Calculated properties

low-density a-InGaZnO4 (ρ = 5.24 g/cm³), O atom (bonded to 2 In and 1 Ga; 2.18 Å from the defect) at an O vacancy (charge 0; the missing O was bonded to 1 In, 1 Ga and 1 Zn; nearest metals Ga at 1.4 Å, Zn at 1.8 Å, In at 2.2 Å, Zn at 3.0 Å and In at 3.5 Å) by LAK on r²SCAN geometries (remark: such values missed their lab check; a learned potential made the glass) => ¹⁷O C_Q 3.49 MHz